{"formula": "La11ZrZn12Sn12", "sg": "P-31m", "xc": "r2SCAN", "a-axis length [Å]": 7.895, "cell length c [Å]": 17.16}
{"formula": "Hf5ZrC2P2", "sg": "Amm2", "xc": "r2SCAN", "formation energy per atom [eV per atom]": -1.16}
{"formula": "Ta3NbC5", "sg": "Cm", "xc": "PET-OMat-S (machine-learned potential)", "formation energy per atom [eV per atom]": -0.19}
{"formula": "NbTi2SiC4", "sg": "Pm", "xc": "r2SCAN", "calculated band-gap energy [eV]": 0.00}